Simulation summary

| Formula | Space group | System | Theory | Remark | Result |
|---|---|---|---|---|---|
| Li<sub>2</sub>RaSiSe<sub>4</sub> | I-42m, No. 121 | cell parameters taken from Li<sub>2</sub>RaGeSe<sub>4</sub> | PET-MAD-S 1.6 (machine-learned potential) | - | Hill shear modulus 15.40 GPa; E<sub>VRH</sub> 39.65 GPa; C<sub>11</sub> 49.72 GPa; C<sub>12</sub> 23.86 GPa; C<sub>13</sub> 23.54 GPa; C<sub>33</sub> 39.95 GPa |
| Ca<sub>3</sub>PbSe<sub>4</sub> | P4/mmm, No. 123 | - | vdW-DF-cx | - | C<sub>13</sub> 16.00 GPa; C<sub>33</sub> 124.2 GPa; C<sub>44</sub> 21.87 GPa; Poisson's ratio (Voigt–Reuss–Hill average) 0.242; aggregate compressional wave velocity V<sub>P</sub> 4.382 km/s; v<sub>t</sub> (polycrystal) 2.557 km/s |
| Ba3CaTi4O10 | I4/mmm | - | DFT (PBEsol) | - | heat of formation -2.95 eV per atom |
| MnIrZn<sub>4</sub> | C2/m, No. 12 | uniaxial strain ε = +0.5% along [100] | r2SCAN meta-GGA | - | distance from Mn to its farthest first-shell neighbor 2.786 Å; mean lateral strain ε<sub>lat</sub> -0.138 % |
| TaRuGe | P-6m2, No. 187 | - | r2SCAN meta-GGA | - | volume 15.3 Å^3/atom |
| PrCuO<sub>3</sub> | R-3c, No. 167 | +1.12% shear deformation between [11-20] and [0001] | DFT (PBEsol) | - | magnetic moment per atom 0.30 μB per atom |
| Pb2Sn2SSe3 | P4mm | - | BEEF-vdW | - | electron effective mass m* 0.85 m_0 |
| ordered Hf<sub>0.5</sub>Zr<sub>0.5</sub>N | C2/m, No. 12 | +1% (001) biaxial strain | r2SCAN meta-GGA | - | unit cell dimension a 14.16 Å; b-axis length 3.245 Å; unit-cell parameter c 6.412 Å; calculated density 10.36 g/cm3; mean NN distance 2.253 Å; d<sub>min</sub>(N–first shell) 2.225 Å |
| Fe<sub>3</sub>Pt<sub>4</sub>Cu | P4/mmm, No. 123 | - | EAM (force field) | - | Hill shear modulus 56.27 GPa; E<sub>VRH</sub> 154.9 GPa; C<sub>11</sub> 308.8 GPa; C<sub>12</sub> 139.3 GPa; C<sub>13</sub> 189.8 GPa; C<sub>33</sub> 228.8 GPa |
| ordered AgBr<sub>0.5</sub>I<sub>0.5</sub> | P4/mmm, No. 123 | cell parameters taken from Na<sub>2</sub>BrI | DFT-LDA | - | incompressibility 23 GPa |
| Si<sub>2</sub>H<sub>8</sub>N<sub>2</sub> | P2<sub>1</sub>/c, No. 14 | - | rVV10 | doubtful | reciprocal of the direction-averaged inverse hole effective mass 2.791 m_0 |
| Ni<sub>3</sub>Sn | P6<sub>3</sub>/mmc, No. 194 | - | DFT (PBEsol) | - | D(E) averaged from about 0.2 eV below to about 0.2 eV above E<sub>F</sub> 0.590 states/eV per atom |
| CoNi<sub>3</sub>Cu<sub>4</sub> | P4mm, No. 99 | - | EAM (force field) | - | Hill shear modulus 67.22 GPa; E<sub>VRH</sub> 173.4 GPa; C<sub>11</sub> 191.5 GPa; C<sub>12</sub> 115.2 GPa; C<sub>13</sub> 110.6 GPa; C<sub>33</sub> 181.3 GPa |
| Be3Hg5S7Se | P3m1 | - | SG4 | - | volume 21.2 Å^3/atom |
| BaSrGeS4 | P21/m | -0.8% uniaxial strain along [100] | MACE-MPA-0 (machine-learned potential) | - | volume 27.4 Å^3/atom |
| CsOsBr<sub>6</sub> | R-3m, No. 166 | pressurized to 4 GPa | rSCAN | - | maximum atom-resolved spin moment 1.997 μB |